Calculated properties

compound	symmetry	method	weighted surface energy of the Wulff shape [J/m^2]	dominant facet family's share of the equilibrium crystal shape (ECS) area [%]	ECS flatness	crystal elongation from the Wulff construction	sphericity (Wulff construction)	5 nm particle formation energy [eV/atom]
BaZn2Ga2N4	P42/m	GGA-PBEsol	1.01	36	1	1.38	0.92	-0.321